Calculated properties

At the r²SCAN level, Ti<sub>3</sub>Pd<sub>4</sub>Sb<sub>4</sub> (I-42m) shows a highest polar longitudinal frequency of 253 cm-1.
At the r²SCAN level, ZrRhAs (F-43m) shows a highest polar longitudinal frequency of 259 cm-1.
According to r2SCAN and HSE06, Ca<sub>2</sub>Cu<sub>3</sub>O<sub>5</sub> (Cmmm) has a highest polar longitudinal frequency of 712 cm-1.
At the r²SCAN level, Sr2InF7 (P21/c) shows a highest polar longitudinal frequency of 481 cm-1.
According to r²SCAN, AgZn<sub>2</sub>GaO<sub>4</sub> (I-42m) has a highest polar longitudinal frequency of 664 cm-1.
At the r2SCAN+U and HSE06 level, NaNiH3 (Pm-3m) shows a highest polar longitudinal frequency of 1526 cm-1.
According to r²SCAN, PtS (P4<sub>2</sub>/m) has a highest polar longitudinal frequency of 401 cm-1.
At the PBEsol+U level, orthorhombic CaVO<sub>3</sub> (Pnma) shows a highest polar longitudinal frequency of 718 cm-1.
According to r²SCAN, BaMg<sub>5</sub>As<sub>4</sub> (P-3m1) has a highest polar longitudinal frequency of 303 cm-1.
At the r2SCAN and r2SCAN+rVV10 level, Bi(HSeO<sub>3</sub>)(SeO<sub>3</sub>) (Cc) shows a highest polar longitudinal frequency of 3186 cm-1.
According to r²SCAN, Tl<sub>2</sub>BeF<sub>4</sub> (Pnma) has a highest polar longitudinal frequency of 864 cm-1.
According to r2SCAN+U and HSE06, BaCaCrF<sub>7</sub> (P2/c) has a highest polar longitudinal frequency of 625 cm-1.
According to r2SCAN and HSE06, Y<sub>2</sub>Cu<sub>2</sub>O<sub>5</sub> (C2/m) has a highest polar longitudinal frequency of 723 cm-1.
At the r2SCAN and r2SCAN+rVV10 level, K<sub>4</sub>ZnP<sub>2</sub> (R-3m) shows a highest polar longitudinal frequency of 449 cm-1.
At the r2SCAN and r2SCAN+rVV10 level, Y<sub>2</sub>CBr<sub>2</sub> (R-3m) shows a highest polar longitudinal frequency of 547 cm-1.
At the r2SCAN+U and HSE06 level, AgNiFeF<sub>6</sub> (P-31c) shows a highest polar longitudinal frequency of 546 cm-1.
At the r2SCAN+U and HSE06 level, Ca3Mg2Fe(CO3)6 (P-1) shows a highest polar longitudinal frequency of 1587 cm-1.
According to r2SCAN and r2SCAN+rVV10, TlSmS<sub>2</sub> (R-3m) has a highest polar longitudinal frequency of 284 cm-1.
At the r2SCAN and r2SCAN+rVV10 level, ordered W<sub>0.5</sub>Mo<sub>0.5</sub>Te<sub>2</sub> (Cmm2) shows a highest polar longitudinal frequency of 285 cm-1.
According to r²SCAN, Nb2Co2AlSb (I-42d) has a highest polar longitudinal frequency of 350 cm-1.
According to r2SCAN+U and HSE06, Li<sub>2</sub>NiW<sub>2</sub>O<sub>8</sub> (P-1) has a highest polar longitudinal frequency of 969 cm-1.
According to PBEsol+U, V<sub>3</sub>O<sub>4</sub>F<sub>2</sub> (Pmn2<sub>1</sub>) has a highest polar longitudinal frequency of 692 cm-1.
At the r2SCAN and r2SCAN+rVV10 level, tetragonal Rb<sub>2</sub>TeBr<sub>6</sub> (I4/m) shows a highest polar longitudinal frequency of 224 cm-1.
According to r2SCAN and HSE06, Ca<sub>2</sub>SnMoO<sub>6</sub> (P2<sub>1</sub>/c) has a highest polar longitudinal frequency of 741 cm-1.